First-principles data

| Formula | Space group | Case | Functional | Remark | Result |
|---|---|---|---|---|---|
| dissociation of adsorbed Al(CH3)2Cl into adsorbed Al(CH3)Cl and CH3 on the Al-terminated Ni2Al3(10-11) surface | - | - | harmonic transition-state theory on r²SCAN+rVV10//rev-vdW-DF2 | the same calculation in rev-vdW-DF2 missed its lab check on barriers | log10 of the forward rate constant in s⁻¹ (200 °C) 10.2; log10 of the forward rate constant in s⁻¹ (300 °C) 10.7; log10 of the forward rate constant in s⁻¹ (400 °C) 11.0; log10 of the backward rate constant in s⁻¹ (300 °C, per site at unit coverages) 7.9; log10 of the reaction probability per collision from the gas (300 °C) 0.0 |
| reaction Ru(cyclo[CCHCHCHCH])(Cp)* → Ru(Cp)* + cyclo[CCHCHCHCH]* on Al/Ru-terminated RuAl(110) | - | - | harmonic transition-state theory on rev-vdW-DF2 | this method missed its lab check on barriers; an adsorbate's ring lies on the surface, and has nearly left its metal; the barrier may be too low, as DFT didn't follow the whole path | log10 of the forward rate constant in s⁻¹ (200 °C) 5.8; log10 of the forward rate constant in s⁻¹ (300 °C) 7.1; log10 of the forward rate constant in s⁻¹ (400 °C) 8.0 |
| the gas-phase protolysis SnCl4 + CH3CH2OH → Sn(CH3CH2O)Cl3 + HCl | - | - | r²SCAN-D4//ωB97X-D3(BJ) | - | reaction enthalpy at 298 K 44.5 kJ/mol |
| ZrSi2 | Cmcm | Cl_i center, ground-state site, Cl source gas: Cl2 | r²SCAN+rVV10 on rescaled r²SCAN geometries | not checked against measurements | solution energy (without zero-point energy) 3.71 eV; solution energy (with zero-point energy from r2SCAN) 3.73 eV |